Calculated properties

Task: estimate the transition-state theory on ωB97M-V//r²SCAN+rVV10 result for tricarbonyl(trimethylenemethane)ruthenium adsorbed on a full inhibitor layer of CF3COOH (bound by CF3COOH + OH* → C2O2F3* + H2O; 3.4 per nm²) on amorphous SiO2 film surface with an areal OH density of 4.1/nm² (1.45 nm² surface unit cell) (remark: not checked against measurements; one patch of a glass that a learned potential made; the slab has a lower form; with estimated vibrations).
Answer: kB T² d ln k_des/dT for molecular desorption at 250 °C 0.51 eV, log10(k_des/s⁻¹) for molecular desorption at 150 °C 11.5 and log10(k_des/s⁻¹) for molecular desorption at 250 °C 12.7